LaAg2O4 (space group C2/c) by DFT-r2SCAN -> E$_{f}$ -1.5 eV per atom
Nb$_{5}$SiBi$_{2}$ (space group I4/mcm, no. 140) by DFT-r2SCAN -> E$_{f}$ -0.1 eV per atom
NF$_{3}$ (trifluoramine) (space group I$\bar{4}$3m, no. 217) by rev-vdW-DF2 -> E$_{f}$ -0.5 eV per atom
KLuYSbO$_{6}$ (space group C2, no. 5) by DFT-r2SCAN -> E$_{f}$ -2.8 eV per atom
CrRu$_{5}$B$_{12}$ (space group P$\bar{6}$2m, no. 189) by DFT-r2SCAN -> E$_{f}$ -0.3 eV per atom
Sr4Cu2O7 (space group P21/c) by r²SCAN+U -> E$_{f}$ -2.2 eV per atom
HfTa$_{2}$Sb (space group Cmcm, no. 63) by DFT-PBEsol -> E$_{f}$ -0.3 eV per atom
Cu$_{9}$Al$_{3}$Ge (space group P$\bar{4}$3m, no. 215) by DFT-r2SCAN -> E$_{f}$ -0.1 eV per atom
Ti3W4Si4N13 (space group P-3m1) by DFT-r2SCAN -> E$_{f}$ -1.1 eV per atom
Ba$_{2}$In$_{4}$AsP$_{3}$ (space group P3m1, no. 156) by r²SCAN+rVV10 -> E$_{f}$ -0.8 eV per atom
Be$_{4}$PoTe$_{3}$ (space group P$\bar{4}$3m, no. 215) by r²SCAN+rVV10 -> E$_{f}$ -0.4 eV per atom
Tl2Hg4AlBr3Cl6 (space group P1) by HSEsol -> E$_{f}$ -0.9 eV per atom
TbRh3B2 (space group P6/mmm) by r²SCAN+rVV10 -> E$_{f}$ -0.8 eV per atom
Ge$_{2}$MoN$_{4}$ (space group P6$_{3}$/mmc, no. 194) by DFT-r2SCAN -> E$_{f}$ -0.3 eV per atom
ScRu$_{2}$Al (space group Fm$\bar{3}$m, no. 225) by DFT-r2SCAN -> E$_{f}$ -0.6 eV per atom
ScHfB$_{4}$ (space group C2/m, no. 12) by DFT-PBEsol -> E$_{f}$ -1.0 eV per atom
AgMgAuGeTe$_{4}$ (space group I$\bar{4}$, no. 82) by DFT-r2SCAN -> E$_{f}$ -0.3 eV per atom
Ti$_{3}$Rh$_{3}$Si$_{2}$P (space group P$\bar{6}$, no. 174) by r²SCAN+rVV10 -> E$_{f}$ -1.1 eV per atom
SnGeSi$_{4}$ (space group P2/m, no. 10) by DFT-r2SCAN -> E$_{f}$ 0.1 eV per atom
GaAsSe$_{4}$ (space group I$\bar{4}$, no. 82) by r²SCAN+rVV10 -> E$_{f}$ -0.3 eV per atom
Pt$_{5}$AsSe$_{3}$ (space group Pc, no. 7) by DFT-r2SCAN -> E$_{f}$ -0.4 eV per atom
Ti$_{4}$VC$_{5}$ (space group R$\bar{3}$m, no. 166) by DFT-r2SCAN -> E$_{f}$ -0.9 eV per atom
Li$_{4}$CrVO$_{6}$ (space group C2, no. 5) by r²SCAN+U -> E$_{f}$ -2.4 eV per atom
chalcopyrite copper aluminium ditelluride by DFT-r2SCAN -> E$_{f}$ -0.4 eV per atom